Calculated properties

Formula, System, Functional, Ground-state q_Bader(Al) [e]
4H-SiC, "Al(Si)–F(C), 4H polytype, charge +2, on the C site with 4 Si at 1.89 Å and the Si site with 4 C at 1.89 to 1.90 Å, atom: Al with 3 C at 1.92 to 1.93 Å and 1 F at 2.02 Å, part of the defect", DFT-r2SCAN, 2.31